m-zirconia, nitrogen–tantalum defect pair (N$_\text{O}$–Ta$_\text{Zr}$), charge +1, spin 1/2, on the O site with 3 Zr at a mean 2.09 Å, about C1 symmetry, nucleus: Zr with 6 O at 2.03 to 2.26 Å and 1 N at 2.25 Å, 2.25 Å from the atom with the most spin
functional: DD-PBE0 on HSE06 geometries
remark: this charge is never the stable one
spin-up minus spin-down electron count in the atom's Voronoi cell: -0.008 electrons